First-principles data

## Ca4Ag4Te4I3Cl (Cm)
DFT (LDA) results
remark: doubtful: it includes the strain energy of another functional's geometry
CaAgTeI–CaAgTeCl mixing energy (R-3m endmembers as reference): 14.97 meV atom⁻¹